DFT results

Q: What does optB88-vdW//rev-vdW-DF2 give for rutile-type vanadium difluoride (remark: not checked against measurements; has imaginary modes; open d shells are described poorly without a U)?
A: The harmonic formation enthalpy at 298 K relative to solid V and gaseous F₂ at 1 bar is -2.673 eV atom⁻¹.

Q: What does rev-vdW-DF2 give for B2 nickel monoaluminide?
A: The formation enthalpy at 298 K including harmonic vibrational contributions is -0.657 eV atom⁻¹.

Task: estimate the optB88-vdW//rev-vdW-DF2 result for V8C7 (P4332) (remark: not checked against measurements).
Answer: formation enthalpy at 298 K including harmonic vibrational contributions -0.618 eV atom⁻¹

Q: What does RPBE//rev-vdW-DF2 give for Nb₂F₅ (Im-3m, no. 229) (remark: not checked against measurements; has imaginary modes; open d shells are described poorly without a U)?
A: The harmonic formation enthalpy at 298 K relative to solid Nb and gaseous F₂ at 1 bar is -2.629 eV atom⁻¹.

Q: What does rev-vdW-DF2 give for IrF4 (Fdd2) (remark: not checked against measurements; open d shells are described poorly without a U)?
A: The harmonic formation enthalpy at 298 K relative to solid Ir and gaseous F₂ at 1 bar is -1.414 eV atom⁻¹.

Q: What does RPBE//rev-vdW-DF2 give for Pt₂Al (Pnma, no. 62)?
A: The formation enthalpy at 298 K including harmonic vibrational contributions is -0.842 eV atom⁻¹.

Q: What does optB88-vdW//rev-vdW-DF2 give for B4 zinc(II) oxide (remark: not checked against measurements; has imaginary modes)?
A: The harmonic formation enthalpy at 298 K relative to solid Zn and gaseous O₂ at 1 bar is -1.614 eV atom⁻¹.

Task: estimate the RPBE//rev-vdW-DF2 result for PdF2 (Pbca) (remark: not checked against measurements; counts from a falsely ferromagnetic state of an element; open d shells are described poorly without a U).
Answer: harmonic formation enthalpy at 298 K relative to solid Pd and gaseous F₂ at 1 bar -1.000 eV atom⁻¹

Task: estimate the r2SCAN+rVV10//rev-vdW-DF2 result for alpha-ditantalum carbide (P-3m1, no. 164) (remark: not checked against measurements).
Answer: formation enthalpy at 298 K including harmonic vibrational contributions -0.726 eV atom⁻¹

Task: estimate the optB88-vdW//rev-vdW-DF2 result for orthorhombic tungsten monophosphide (remark: not checked against measurements).
Answer: enthalpy of formation at 298 K from solid W and black phosphorus (harmonic approximation) -0.341 eV atom⁻¹

Task: estimate the RPBE//rev-vdW-DF2 result for WAl4 (Cm).
Answer: formation enthalpy at 298 K including harmonic vibrational contributions -0.140 eV atom⁻¹

Task: estimate the rev-vdW-DF2 result for PdBr2 (C2/c) (remark: not checked against measurements; counts from a falsely ferromagnetic state of an element; has imaginary modes).
Answer: harmonic formation enthalpy at 298 K relative to solid Pd and gaseous Br₂ at 1 bar -0.484 eV atom⁻¹